Computed values

DFT (r2SCAN) run on Ca2SnSe3 (Imm2, no. 44) finished: net spin moment = 0.0 μB/atom